Calculated properties

α-quartz SiO2 (space group P3221), (0001) surface, 9.1 Å film / GGA-PBE (remark: doubtful: it includes the strain energy of another functional's geometry) / surface energy: 2.23 J/m² [experiment: SiO2 (quartz, P3121): mean surface energy = 0.78 J/m² (powder)]
ZnGaInO₄ (space group #160), (11-20) face, slab thickness = 5.0 Å / SevenNet-0+D3(BJ) (machine-learned potential) / surface energy: 1.31 J/m²
Heusler VMn2Al (space group Fm-3m), (110) surface, 4.1 Å film / GGA-PBEsol (remark: doubtful) / surface energy: 2.60 J/m²
L12 FePd3 (space group Pm-3m), (111) surface, 4.4 Å film / PET-OMat-S (machine-learned potential) / surface energy: 1.42 J/m²
orthorhombic Co₂Si, (010) face, slab thickness = 7.4 Å / GGA-PBE / surface energy: 2.32 J/m²
ordered In₀.₂Ga₀.₈P (space group #44), (100) face, slab thickness = 4.0 Å / PET-OMAD-S (machine-learned potential) / surface energy: 0.68 J/m²
CdPd₂La₂ (space group #127), (101) face, slab thickness = 7.0 Å / r2SCAN+rVV10 (remark: doubtful: it includes the strain energy of another functional's geometry) / surface energy: 1.31 J/m²
CdZnNa₄S₄ (space group #23), (001) face, slab thickness = 16.3 Å / GGA-PBEsol / surface energy: 0.32 J/m²
TiHfCN (space group R3m), (11-20) surface, 9.4 Å film / GGA-PBE (remark: doubtful: it includes the strain energy of another functional's geometry) / surface energy: 3.22 J/m²
fcc Ti, (111) face, slab thickness = 14.2 Å / LDA (remark: doubtful: it includes the strain energy of another functional's geometry) / surface energy: 2.04 J/m² [experiment: Ti (phase not stated): mean surface energy = 1.69 J/m² (at the melting point)]
Ni₂YSi₂ (space group #139), (100) face, slab thickness = 7.9 Å / GGA-PBE (remark: doubtful: it includes the strain energy of another functional's geometry) / surface energy: 1.78 J/m²
TiVO₄ (space group #65), (100) face, slab thickness = 13.0 Å / PET-OMat-S (machine-learned potential) / surface energy: 0.28 J/m²